Simulation summary

At the rev-vdW-DF2 level, Al(CH3CH(CH2)CH3)Cp adsorbed on Al-terminated RuAl(100) shows a minimum adsorbate–surface Al–Ru distance of 2.52 Å, a shortest bond from adsorbate Al to surface Al of 2.54 Å, a minimum adsorbate–surface C–Al distance of 2.22 Å, a max. Al-C bond length (adsorbate) of 2.15 Å and a maximum C-C bond length within the adsorbate of 1.61 Å.

At the r2SCAN+rVV10 level, AlMeCl2 adsorbed on bare Ru(0001) (coverage 0.99 per nm², intact) (remark: at best metastable, as a reacted form is lower in r2SCAN+rVV10) shows a shortest Al-Ru bond length between adsorbate and surface of 2.54 Å, a shortest Cl-Ru bond length between adsorbate and surface of 2.46 Å, a largest adsorption-induced change in Al-Cl bond length of 0.224 Å, a largest adsorption-induced change in Al-C bond length of 0.024 Å and a largest adsorption-induced change in C-H bond length of 0.003 Å.